* In2GaSeS3 in #156, Cd-for-In substitution (6-fold site), 1 in every 8 substituted: r2SCAN+D3(BJ) lattice constant a 3.946 Å, lattice constant c 12.69 Å, mean distance from the doped site to its 6 nearest neighbours 2.702 Å, change in volume per atom -0.853 %
* PdCuSi2Ge2 in #160, Ga-for-Si substitution (10-fold site), 1 in every 8 substituted: DFT (PBE) lattice constant a 4.218 Å, lattice constant c 19.88 Å, mean distance from the doped site to its 10 nearest neighbours 2.785 Å, change in volume per atom 0.421 %